Crystal & Space group & Case & Functional & Remark & Work function [eV] \\
\hline
La-Al-Sn compound La$_3$Al$_2$Sn$_2$ & Immm, No. 71 & (010) surface, 11.4-Å-thick slab & N12 & - & 3.11 \\
Nb-W-Mo compound NbWMo$_2$ & Immm, No. 71 & (010) surface, 9.0-Å-thick slab & HSE & - & 4.62 \\
Sc-Au-Al compound Sc$_3$AuAl$_2$ & - & (110)-oriented slab, approx. thickness 10 Å, In instead of the outermost Al & GGA-PBEsol & - & 4.25 \\
Zr-Ta-Nb compound ZrTa$_8$Nb$_2$ & - & (001)-oriented slab, ~7 Å thick, indexed on the ordered crystal's axes, outermost Ta replaced by Hf & HSE & - & 3.59 \\
Sc-Pd-Sn compound Sc$_2$Pd$_2$Sn & P4/mbm, No. 127 & (100) surface, 3.7-Å-thick slab & HSE & - & 4.04 \\
MgY2 & P4/mmm & (110) surface, 7.8 Å film & WC & - & 2.48 \\
Hf1 S2 Se2 Ta1 & No. 8 & ultrathin sheet, 2-layer slab & HSE06+D3(BJ) & doubtful & 4.92 \\
Ta-Mn-Ru compound Ta$_3$MnRu$_2$ & - & (110)-oriented slab, thickness ≈ 9 Å & HSE & - & 4.76 \\